IrSi [Pnma], argon interstitial, at 1 bar Ar, assuming no compound formation | r2SCAN meta-GGA (remark: not checked against measurements; the small cell strains the interstitial, raising its energy) | log10 of the solubility in Ar atoms per host atom (100 °C): -116.1 | log10 of the solubility in Ar atoms per host atom (400 °C): -67.5 | log10 of the solubility in Ar atoms per host atom (800 °C): -44.9